Simulation summary

clean (100) surface of TiN, TiI4 adsorbed on a full inhibitor layer of aniline (bound by aniline → C6H6N* + ½ H2; 4.5 per nm²), less one molecule per cell,, 1.78 nm² cell
functional: optB88-vdW//r²SCAN+rVV10
remark: not checked against measurements
molecular adsorption energy, E(surface + molecule) − E(surface) − E(molecule): -0.84 eV

bare Cu(111), bis(ethylcyclopentadienyl)ruthenium adsorbed on a full inhibitor layer of 1-hexene (bound by BuCHCH2 → C6H11* + ½ H2; 2.7 per nm²), less one molecule per cell,, 1.48 nm² cell
functional: optB88-vdW//r²SCAN+rVV10
remark: not checked against measurements; the inhibitors move aside, over an unknown barrier
molecular adsorption energy, E(surface + molecule) − E(surface) − E(molecule): -1.41 eV

amorphous SiO2 with 4.1×10¹⁴ OH/cm², tricarbonyl(trimethylenemethane)ruthenium adsorbed on a full inhibitor layer of (dimethylamino)dimethyl(3,3,3-trifluoropropyl)silane (bound by SiMe2(C2H4CF3)(NMe2) + H* → SiC5H10F3* + C2H7N; 2.1 per nm²), 1.45 nm² cell
functional: rev-vdW-DF2//r²SCAN+rVV10
remark: not checked against measurements; one patch of a glass that a learned potential made; the slab has a lower form
molecular adsorption energy, E(surface + molecule) − E(surface) − E(molecule): -0.54 eV

amorphous Ta2O5 with 4.7 OH per nm², bis(cyclopentadienyl)dihydridomolybdenum adsorbed, 1.27 nm² cell
functional: ωB97M-V//r²SCAN+rVV10
remark: not checked against measurements; one patch of a glass that a learned potential made; the slab has a lower form
molecular adsorption energy, E(surface + molecule) − E(surface) − E(molecule): -1.49 eV

amorphous Si3N4 with 4.3 NH2 and 4.3 NH per nm², tetrakis(dimethylamido)hafnium adsorbed on a full inhibitor layer of octylphosphonic acid (bound by OctPO3H2 + NH2* → PC8H18O3* + NH3; 4.3 per nm²), 1.16 nm² cell
functional: r²SCAN+rVV10
remark: not checked against measurements; one patch of a glass that a learned potential made; the slab has a lower form
molecular adsorption energy, E(surface + molecule) − E(surface) − E(molecule): -0.62 eV

bare W(110), tetrakis(tert-butoxo)hafnium adsorbed on a full inhibitor layer of butanethiol (bound by BuSH → C4H9S* + ½ H2; 6.1 per nm²), 1.48 nm² cell
functional: rev-vdW-DF2//r²SCAN+rVV10
remark: not checked against measurements
molecular adsorption energy, E(surface + molecule) − E(surface) − E(molecule): -0.55 eV

bare ruthenium(0001), bis(ethylcyclopentadienyl)ruthenium adsorbed on a full inhibitor layer of (dimethylamino)dimethyl(3,3,3-trifluoropropyl)silane (bound by SiMe2(C2H4CF3)(NMe2) → SiC7H15NF3* + ½ H2; 1.9 per nm²), less one molecule per cell,, 1.57 nm² cell
functional: r²SCAN+rVV10
remark: not checked against measurements
molecular adsorption energy, E(surface + molecule) − E(surface) − E(molecule): -1.74 eV

native oxide of molybdenum, modeled as amorphous MoO3 with 4.1 OH per nm², bis(ethylcyclopentadienyl)ruthenium adsorbed on a full inhibitor layer of (dimethylamino)trimethylsilane (bound by SiMe3(NMe2) + H* → SiC3H9* + C2H7N; 2.7 per nm²), less one molecule per cell,, 1.46 nm² cell
functional: optB88-vdW//r²SCAN+rVV10
remark: not checked against measurements; one patch of a glass that a learned potential made
molecular adsorption energy, E(surface + molecule) − E(surface) − E(molecule): -1.52 eV